Calculated properties

Q: What does PBE give for rhombohedral SnZnS$_{3}$ [R3c]?
A: The length of lattice vector a is 6.432 Å and the c-axis lattice parameter is 17.38 Å.

Q: What does r2SCAN give for trigonal AlYO$_{3}$ [P3m1]?
A: The length of lattice vector a is 3.306 Å, the c-axis lattice parameter is 6.444 Å, the theoretical density is 4.463 g/cc, the mean nearest-neighbour (NN) spacing is 1.952 Å and the average distance from Al to its 4 nearest neighbors is 1.883 Å.
In the lab, AlYO3 (perovskite, Pnma) shows a density of 5.35 g/cm³ (from unit-cell volume).

Q: What does PBEsol give for monoclinic Zn$_{4}$MgO$_{5}$ [Cm]?
A: The length of lattice vector a is 10.68 Å, the lattice parameter b is 3.231 Å and the c-axis lattice parameter is 7.884 Å.

Q: What does PBEsol give for N substituting for C (site 3 of 5) in SnSi4C5 [P3m1] (1 in 20)?
A: The length of lattice vector a is 3.172 Å, the c-axis lattice parameter is 13.01 Å, the average distance from the impurity site to the 4 nearest atoms is 1.957 Å and the relative variation of the volume per atom is -0.440 %.

Task: estimate the PBEsol result for GeSi3 [P-4m2].
Answer: length of lattice vector a 3.889 Å and c-axis lattice parameter 5.490 Å

Task: estimate the PBE result for a Co-on-Ni substitution (Co$_{\mathrm{Ni}}$) (next to 3 In, 2 Ni and 3 Sb) in monoclinic In$_{2}$Ni$_{3}$Sb$_{2}$ [Cm] (16.7% Co-doped).
Answer: length of lattice vector a 12.42 Å, lattice parameter b 4.036 Å, c-axis lattice parameter 5.309 Å, average distance from the impurity site to the 8 nearest atoms 2.645 Å and relative variation of the volume per atom -0.246 %

Q: What does r2SCAN give for rhombohedral InKS$_{2}$ [R-3m]?
A: The length of lattice vector a is 3.901 Å and the c-axis lattice parameter is 21.86 Å.
Measurements on it find a = 3.875, c = 21.794 Å (α-NaFeO2 type, normal conditions, quenched high-pressure phase).

Q: What does PBEsol give for monoclinic InAl$_{5}$P$_{3}$As$_{3}$ [Cm]?
A: The length of lattice vector a is 6.899 Å, the lattice parameter b is 11.95 Å, the c-axis lattice parameter is 6.911 Å, the theoretical density is 3.506 g/cc, the mean nearest-neighbour (NN) spacing is 2.409 Å and the angle between the a and c axes of the conventional cell is 109.4 degrees.

Task: estimate the PBEsol result for orthorhombic TiHfSi$_{4}$ [F222].
Answer: length of lattice vector a 4.895 Å, lattice parameter b 8.381 Å, c-axis lattice parameter 8.689 Å, theoretical density 6.311 g/cc, mean nearest-neighbour (NN) spacing 2.575 Å and shortest interatomic distance 2.560 Å

Task: estimate the PBEsol result for monoclinic AlInSc$_{2}$O$_{6}$ [Cm].
Answer: length of lattice vector a 12.87 Å, lattice parameter b 3.208 Å, c-axis lattice parameter 6.164 Å, theoretical density 4.405 g/cc, mean nearest-neighbour (NN) spacing 1.916 Å and angle between the a and c axes of the conventional cell 103.9 degrees

Task: estimate the r2SCAN result for InAl2Sb3 [Imm2].
Answer: length of lattice vector a 4.462 Å, lattice parameter b 13.36 Å, c-axis lattice parameter 6.295 Å, theoretical density 4.726 g/cc, mean nearest-neighbour (NN) spacing 2.697 Å and shortest interatomic distance 2.672 Å

Q: What does PBE give for AlGaIn2N4 [I-4, #82]?
A: The length of lattice vector a is 4.778 Å and the c-axis lattice parameter is 9.365 Å.